| formula | symmetry | system | theory | calculated smallest direct gap [eV] |
|---|---|---|---|---|
| Zn3CdMgTe5 (11-20) surface | R3m, No. 160 | 8.8 Å film | HSE06 | 2.668 |
| AgBO2 | I-42d | (110) surface, 11.5 Å film | revTPSS | 1.400 |